DFT results

Compound, System, Method, Remark, (+2/0) charge transition level above the a-Al2O3 VBM [eV]
near-interface oxygen vacancy in a-Al2O3/a-SiO2, "depth in a-Al2O3 = 1.2 Å, relative to interface 1", HISS, one site in one model; a nearby site is lower; a lower state of another sort isn't counted; includes a wider rearrangement of the stack; a lower structure may be missing; the same calculation in HSE06 missed its lab check, 4.29